DFT results

tetragonal Sn2CaS3 [I4/mmm, no. 139] by PET-OMAD-S (machine-learned potential) (remark: without LO-TO splitting) → highest optical phonon frequency at Γ 224 1/cm
Ca6SO2Cl6 [P-31m] by MACE-MPA-0+D3(BJ) (machine-learned potential) → modulus of rigidity (Hill average) 15.46 GPa, Young's modulus (Voigt–Reuss–Hill average) 39.75 GPa, maximum phonon frequency at Γ (simulation cell) 339.4 1/cm, excess enthalpy over a mechanical mixture of P-3m1 Ca2SCl2 and P-3m1 Ca2OCl2 22.30 meV atom⁻¹, VRH Poisson's ratio 0.286
orthorhombic RhIr2 [Immm, no. 71], (001) surface, d_slab = 16.2 Å by HSE06 → computed energy band gap 0.0 eV
rhombohedral La8As4PSe3 [R-3m, no. 166], V_As[0] defect (site 2 of 2), 32-atom supercell, elemental reference states by HSE06 (remark: doubtful: it includes the strain energy of another functional's geometry) → ΔE_f 4.4 eV
Cu2ZnSiSe4 [Pmn21], Ni substituting for Si, 1 in 4 by r2SCAN → substitution energy E_sub 1.1 eV
CrIr5 [P4/mmm], (110) surface, 3.8 Å film by r2SCAN (remark: doubtful: the cells may be in different spin or electronic states, so their differences needn't come from the stated change) → E_vac − E_F 5.5 eV
chalcopyrite magnesium silicon phosphide [I-42d, no. 122], Hf_Mg defect, 1 out of 10 by r2SCAN (remark: doubtful: two programs disagree under PBEsol) → c-axis lattice parameter 10.24 Å
Al5As3Sb2 [Cm], (010) surface, 6.2 Å film by PBEsol+D3 → ionisation energy 5.1 eV